Simulation summary

r2SCAN gives Sr₆MnN₅ (P6₃/mcm) a largest sphere-integrated spin magnetisation of 1.72 Bohr magnetons.